DFT results

Formula	Space group	Case	Functional	Remark	Result
WMoSTeSe2	Cm	-	r2SCAN+D3(BJ)	-	directionally averaged hole effective mass (harmonic mean) 1.190 m_0; ΔH$_{mix}$ relative to WMoSSe$_3$ (Pm) and WMoSTe$_3$ (Pm) 3.454 meV per atom
ordered Hf$_{0.75}$Zr$_{0.25}$S$_{1.75}$Se$_{0.25}$	P3m1, trigonal	I$_\text{S}$ defect (site 1 of 7), 1 of 28 replaced	DD-RSH-CAM	doubtful	total magnetic moment per cell 0.500 Bohr magnetons; largest atomic spin magnetic moment 0.064 Bohr magnetons
ZrPt$_5$As	P4/mmm, tetragonal	neutral Pt$_\text{Zr}$ defect, supercell of 28 atoms	DFT-HSE06	-	electronic DOS in a window of about ±0.4 eV centered on the Fermi energy 0.278 states/eV per atom
IrSbS	Pca21	(010) surface, 18.1 Å film	DFT-r2SCAN	-	electron affinity χ 4.52 eV
Ti2Co5Cu	I4/mmm	-	MACE-MPA-0 (machine-learned potential)	-	shear modulus (VRH average) 89.27 GPa; modulus of elasticity (Hill average) 233.2 GPa; highest Γ-point phonon frequency of the simulation cell 303.6 cm-1; Poisson's ratio (Hill) 0.306; longitudinal sound velocity v$_l$ (polycrystalline) 6.327 km/s; transverse sound velocity v$_t$ of the polycrystalline aggregate 3.343 km/s
HfTiSb	P4/nmm, tetragonal	-	DFT-r2SCAN	-	unit-cell parameter a 3.915 angstrom; c lattice constant 7.857 angstrom
ordered Mg$_{0.2}$Zn$_{0.8}$Sc(101) surface	P4/mmm, tetragonal	d$_{slab}$ = 9.7 Å	vdW-DF-cx	-	work function φ 3.70 eV
Sc$_2$PdCu(110) surface	P4/mmm, tetragonal	d$_{slab}$ = 4.6 Å	DFT-r2SCAN	-	average nearest-neighbor distance 2.613 angstrom; slab thickness between the outermost nuclei 2.367 angstrom; minimum distance between any two atoms 2.595 angstrom